First-principles data

1. CaPu2I6 in C2/m: r2SCAN+rVV10 N(EF) with SOC 0.56 per eV per atom
2. GaSnZr in Cmcm: DFT (r2SCAN) N(EF) with SOC 0.47 per eV per atom
3. Ir₂LaZn₄ in P4₂/mnm: DFT (r2SCAN) N(EF) with SOC 0.35 per eV per atom, cohesive energy with SOC 3.68 eV atom⁻¹
4. CeLiSe₄U₂ in P2/m: DFT (r2SCAN) N(EF) with SOC 0.49 per eV per atom
5. NSb₂Ti₄ in I4/mmm: DFT (r2SCAN) N(EF) with SOC 0.66 per eV per atom
6. Ga₂HfNi in I4mm: DFT (r2SCAN) N(EF) with SOC 0.34 per eV per atom
7. Co₂FeNSn in P4/mmm: DFT (r2SCAN) N(EF) with SOC 0.28 per eV per atom
8. La2PdPt3In2 in P3m1: DFT (r2SCAN) N(EF) with SOC 0.48 per eV per atom
9. Bi₃Pt₂Sr₃ in Cmcm: r2SCAN+rVV10 N(EF) with SOC 0.31 per eV per atom
10. O₈Te₃Yb in P1̄: DFT (r2SCAN) N(EF) with SOC 0.47 per eV per atom
11. Fe₃O₂₄P₆Sb in R3: r2SCAN+U N(EF) with SOC 0.22 per eV per atom
12. CaSn₄Sr₂Zn₃ in P4̄m2: DFT (r2SCAN) N(EF) with SOC 0.21 per eV per atom